DFT results

formula, symmetry, theory, result
Cl7K3V2, I4/mmm, r2SCAN+U+rVV10 shifted to the HSE06 gap, direct absorption onset at α = 1 μm⁻¹ 4.33 eV; calculated E_onset − E_g 0.32 eV; direct absorption onset at α = 10 μm⁻¹ 5.59 eV; α at 589 nm (direct transitions only) 0.00 per μm; ideal PCE at 0.5 μm absorber thickness (direct transitions only) 0.0 %
Hf2NbZn6, P6/mmm, r²SCAN, compression modulus 130 GPa